LuTe2 (P4/nmm): theory against experiment

Lattice constant c: calculated: GGA-PBEsol 8.585 Å; r²SCAN 8.708 Å | measured: 8.807 Å (Cu2Sb type)
Lattice constant a: calculated: GGA-PBEsol 4.349 Å; r²SCAN 4.41 Å | measured: 4.222 Å (Cu2Sb type)